| formula | space group | system | functional | result | experiment |
|---|---|---|---|---|---|
| trigonal Ti₅Cu₃Al₂ | No. 156 | - | DFT-r2SCAN | a-axis lattice constant 2.842 Å; lattice constant c 21.78 Å | - |
| La2YNi | P4mm | Fe substituting for Ni, 1 in 8 | DFT-r2SCAN | a-axis lattice constant 3.497 Å; lattice constant c 9.357 Å; doped-site bond distance d_avg, averaged over the 8 nearest neighbours 2.946 Å; per-atom volume change ΔV/V_0 -0.353 % | - |
| triclinic Cu₂HgIn₂S₅ | No. 1 | Al substitutional on In (site 1 of 2), 1 of 8 replaced | DFT-r2SCAN | a-axis lattice constant 3.943 Å; b lattice parameter 5.564 Å; lattice constant c 10.49 Å; doped-site bond distance d_avg, averaged over the 4 nearest neighbours 2.292 Å; per-atom volume change ΔV/V_0 -1.549 % | - |
| trigonal La₃Bi₂S | No. 164 | - | DFT-r2SCAN | a-axis lattice constant 4.534 Å; lattice constant c 11.07 Å; theoretical density 7.301 g/cc; mean NN distance 3.170 Å; closest atom–atom distance 3.064 Å | - |
| B2 RuSi | - | Cd substitutional on Si, 1 of 16 replaced | DFT-r2SCAN | a-axis lattice constant 2.930 Å; doped-site bond distance d_avg, averaged over the 8 nearest neighbours 2.643 Å; per-atom volume change ΔV/V_0 1.731 % | - |
| hexagonal BaFeO₃ | - | K substitutional on Ba (site 2 of 2), 1 of 6 replaced | DFT-r2SCAN | a-axis lattice constant 5.610 Å; lattice constant c 13.64 Å; doped-site bond distance d_avg, averaged over the 12 nearest neighbours 2.834 Å; per-atom volume change ΔV/V_0 -0.714 % | - |
| trigonal Ge₂As₂Te₅ | No. 164 | Cd substitutional on Ge, 1 of 8 replaced | r²SCAN+rVV10 | a-axis lattice constant 4.117 Å; lattice constant c 16.79 Å; doped-site bond distance d_avg, averaged over the 6 nearest neighbours 2.977 Å; per-atom volume change ΔV/V_0 -0.360 % | - |
| Cs3Ag2Cl3Br2 | I4/mmm | - | DFT-HSE06 | a-axis lattice constant 5.245 Å; lattice constant c 27.64 Å; theoretical density 3.847 g/cc; mean NN distance 3.016 Å; closest atom–atom distance 2.544 Å | - |
| LuBi3O6 | R-3 | S substituting for O (4-fold site), 1 in 24 | DFT-r2SCAN | a-axis lattice constant 10.37 Å; lattice constant c 11.17 Å; doped-site bond distance d_avg, averaged over the 4 nearest neighbours 2.782 Å; per-atom volume change ΔV/V_0 3.768 % | - |
| tetragonal Rh₂Zn | No. 139 | - | DFT-PBEsol | a-axis lattice constant 2.713 Å; lattice constant c 10.93 Å | - |
| tetragonal BaSc₂O₄ | No. 141 | Lu substitutional on Sc, 1 of 8 replaced | DFT-r2SCAN | a-axis lattice constant 6.709 Å; lattice constant c 9.478 Å; doped-site bond distance d_avg, averaged over the 6 nearest neighbours 2.245 Å; per-atom volume change ΔV/V_0 1.348 % | - |
| MoGa3 | P42/mnm | Al substituting for Ga (3-fold site), 1 in 24 | DFT-r2SCAN | a-axis lattice constant 6.483 Å; lattice constant c 7.374 Å; doped-site bond distance d_avg, averaged over the 3 nearest neighbours 2.664 Å; per-atom volume change ΔV/V_0 -0.024 % | - |
| tetragonal AgCuAl₃ | No. 107 | - | DFT-r2SCAN | a-axis lattice constant 2.794 Å; lattice constant c 19.34 Å | - |
| triclinic BaCu₂Sb₂Se₆ | No. 2 | As substitutional on Se (next to 1 Cu and 2 Sb), 1 of 18 replaced | DFT-r2SCAN | a-axis lattice constant 6.150 Å; b lattice parameter 7.404 Å; lattice constant c 8.688 Å; doped-site bond distance d_avg, averaged over the 3 nearest neighbours 2.572 Å; per-atom volume change ΔV/V_0 -0.717 % | - |
| cubic Cu₃N | No. 221 | - | DFT-r2SCAN | a-axis lattice constant 3.789 Å | a = 3.813 Å (anti-ReO3 type) |
| cubic RhNiCuZn | No. 216 | - | DFT-r2SCAN | a-axis lattice constant 5.803 Å | - |